DFT results

1. KNa2H3 (Immm): DFT (PBEsol) static εr 21
2. CsRbSn2O3 (R-3m), under an applied pressure of 3 GPa: WC calculated smallest valence-to-conduction band gap at the same k-point 0.763 eV
3. defect chalcopyrite CdGa2S4 (I-4): hybrid DFT (HSE06) calculated Eg 3.3 eV; vs lab value: band gap 3.44 eV (defect chalcopyrite, 298 K)
4. MgZnSn2As4 (I-4): r²SCAN+SOC mean atomic volume 26 Å³ per atom